1. rhombohedral ZnCdTiSnO<sub>6</sub> (R3, No. 146): DFT-PBEsol formation energy -1.95 eV/atom